DFT results

| formula | space group | system | theory | vacuum work function [eV] |
|---|---|---|---|---|
| Sr<sub>6</sub>Pt<sub>2</sub>Pd intermetallic | P-31m, no. 162 | (10-11) slab, 14.1 Å thick film | TASK | 2.15 |
| Ca<sub>2</sub>ZnGa<sub>6</sub> intermetallic | C2/m, no. 12 | (110) slab, 15.1 Å thick film | r²SCAN+D3(BJ) | 3.27 |